* Si(100)-(2×1), with one Cl on each dimer atom, etch step (*O)2(*SiCl)SiCl + HCl(g) → (*O)2SiCl2 + *SiHCl (HCl breaking the Si-Si dimer bond; O inserted in two of its back bonds), 1.18 nm² cell: transition-state theory on r²SCAN+rVV10 (remark: this method missed its lab check on barriers) log10 of the rate of crossing the barrier in s⁻¹ (from the gas at 1 Torr, per free site, 25 °C) -24.1, log10 of the rate of crossing the barrier in s⁻¹ (from the gas at 1 Torr, per free site, 250 °C) -12.6, log10 of the rate of crossing the barrier in s⁻¹ (from the gas at 1 Torr, per free site, 600 °C) -6.3, log10 of the rate constant of crossing the barrier in s⁻¹ (from the adsorbed state, 25 °C) -17.4